When the gas-phase dissociative electron attachment e⁻ + SeHMe → SeH + CH3⁻ is calculated with r2SCAN-D4//ωB97X-D3(BJ) (remark: not checked against measurements), the thermochemical reaction threshold ΔE(0 K) is 2.61 eV.
When the gas-phase dissociative ionization e⁻ + iPrCpH → iPrCp⁺ (rearranged) + H + 2 e⁻ (parent molecule: 1-isopropylcyclopentadiene) is calculated with r2SCAN-D4//ωB97X-D3(BJ), the thermochemical reaction threshold ΔE(0 K) is 10.25 eV.
We ran B2GP-PLYP-D3(BJ)//ωB97X-D3(BJ) on ion-pair production in the gas phase (e + ZrF4 → ZrF3⁺ + F⁻ + e) (remark: not checked against measurements) and found that its thermochemical reaction threshold ΔE(0 K) is 11.29 eV.
We ran B2GP-PLYP-D3(BJ)//ωB97X-D3(BJ) on dissociative electron attachment to gas-phase ZrF3(OH) forming OH⁻ and ZrF3 (remark: not checked against measurements) and found that its thermochemical reaction threshold ΔE(0 K) is 3.82 eV.
When the gas-phase dissociative ionization e⁻ + SeCl(NEtMe) → Se(NEtMe) + Cl⁺ + 2 e⁻ is calculated with CCSD(T)//ωB97X-D3(BJ) (remark: not checked against measurements), the thermochemical reaction threshold ΔE(0 K) is 15.45 eV.
When the gas-phase dissociative electron attachment e⁻ + SiMe2F(NHSiMe3) → SiMe2(NHSiMe3) + F⁻ is calculated with PBE0-D3(BJ)//ωB97X-D3(BJ) (remark: not checked against measurements), the thermochemical reaction threshold ΔE(0 K) is 3.46 eV.
We ran PBE0-D3(BJ)//ωB97X-D3(BJ) on the gas-phase dissociative ionization e⁻ + GaH2(SiMe3) → GaH2⁺ + SiMe3 + 2 e⁻ (remark: not checked against measurements) and found that its thermochemical reaction threshold ΔE(0 K) is 9.90 eV.
When the LaCl3⁻ + NH3 channel of dissociative attachment to LaCl3(NH3) in the gas phase is calculated with B2GP-PLYP-D3(BJ)//ωB97X-D3(BJ) (remark: not checked against measurements), the thermochemical reaction threshold ΔE(0 K) is -0.18 eV.
We ran B2GP-PLYP-D3(BJ)//ωB97X-D3(BJ) on the gas-phase dissociative electron attachment e⁻ + SiH2(vinyl) → SiH(vinyl) + H⁻ (remark: not checked against measurements) and found that its thermochemical reaction threshold ΔE(0 K) is 2.29 eV.
We ran B2GP-PLYP-D3(BJ)//ωB97X-D3(BJ) on the gas-phase dissociative electron attachment e⁻ + AlCl2(StBu) → AlCl2 + StBu⁻ (remark: not checked against measurements) and found that its thermochemical reaction threshold ΔE(0 K) is 1.85 eV.
When the gas-phase dissociative ionization e⁻ + GeBr4 → GeBr3⁺ + Br + 2 e⁻ is calculated with PBE0-D3(BJ)//ωB97X-D3(BJ) (remark: not checked against measurements), the thermochemical reaction threshold ΔE(0 K) is 11.16 eV.
We ran B2GP-PLYP-D3(BJ)//ωB97X-D3(BJ) on dissociative electron ionisation of isolated SbH2(SiH3) (products: SbH2, SiH3⁺, 2 e⁻) (remark: not checked against measurements) and found that its thermochemical reaction threshold ΔE(0 K) is 10.46 eV.
When e + Si(SiH3)F2 → SiH3 + SiF2+ + 2e (dissociative ionization, gas phase) is calculated with CCSD(T)//ωB97X-D3(BJ) (remark: not checked against measurements), the thermochemical reaction threshold ΔE(0 K) is 11.92 eV.
When the gas-phase dissociative ionization e⁻ + YCl2(OEt) → YCl(OEt)⁺ + Cl + 2 e⁻ is calculated with CCSD(T)//ωB97X-D3(BJ) (remark: not checked against measurements), the thermochemical reaction threshold ΔE(0 K) is 11.26 eV.
We ran B2GP-PLYP-D3(BJ)//ωB97X-D3(BJ) on gas-phase ion-pair production with cation rearrangement (e⁻ + Ru(O)H2 → RuH2⁺ + O⁻ + e⁻) (remark: not checked against measurements) and found that its thermochemical reaction threshold ΔE(0 K) is 11.28 eV.
When the gas-phase dissociative ionization e⁻ + Mo(C2H4)(CO)3 → Mo(CO)3⁺ + C2H4 + 2 e⁻ is calculated with r2SCAN-D4//ωB97X-D3(BJ) (remark: not checked against measurements), the thermochemical reaction threshold ΔE(0 K) is 9.55 eV.
We ran CCSD(T)//ωB97X-D3(BJ) on ion-pair production in the gas phase (e + SF3Cl → SF2Cl⁺ + F⁻ + e) (remark: not checked against measurements) and found that its thermochemical reaction threshold ΔE(0 K) is 8.47 eV.
When the gas-phase ion-pair formation e⁻ + IrFCl3 → IrCl3⁺ + F⁻ + e⁻ is calculated with ωB97M-V//ωB97X-D3(BJ) (remark: not checked against measurements; a ground state's spin is unsure), the thermochemical reaction threshold ΔE(0 K) is 9.30 eV.
We ran CCSD(T)//ωB97X-D3(BJ) on gas-phase ion-pair production with cation rearrangement (e⁻ + TeO2Br2 → TeO2Br⁺ + Br⁻ + e⁻) (remark: not checked against measurements) and found that its thermochemical reaction threshold ΔE(0 K) is 7.99 eV.
When the gas-phase dissociative electron attachment e⁻ + ZnMe(dmae) → ZnMe⁻ + dmae (dmae: 2-dimethylaminoethoxo) is calculated with PBE0-D3(BJ)//ωB97X-D3(BJ) (remark: not checked against measurements), the thermochemical reaction threshold ΔE(0 K) is 3.18 eV.
When the gas-phase dissociative electron attachment e⁻ + AlH(NEt2) → Al(NEt2) + H⁻ is calculated with B2GP-PLYP-D3(BJ)//ωB97X-D3(BJ) (remark: not checked against measurements), the thermochemical reaction threshold ΔE(0 K) is 1.24 eV.
We ran PBE0-D3(BJ)//ωB97X-D3(BJ) on the gas-phase dissociative ionization e⁻ + GaCpCl2 → GaCl2⁺ + Cp + 2 e⁻ (remark: not checked against measurements) and found that its thermochemical reaction threshold ΔE(0 K) is 10.75 eV.
We ran r2SCAN-D4//ωB97X-D3(BJ) on the gas-phase dissociative electron attachment e⁻ + Hdmap → CH3CH(CH2)OH⁻ + NMe2 (parent molecule: 1-dimethylamino-2-propanol) (remark: not checked against measurements) and found that its thermochemical reaction threshold ΔE(0 K) is 2.58 eV.
We ran r2SCAN-D4//ωB97X-D3(BJ) on the gas-phase dissociative electron attachment e⁻ + InMe(nBu) → InMe + nBu⁻ (remark: not checked against measurements) and found that its thermochemical reaction threshold ΔE(0 K) is 1.08 eV.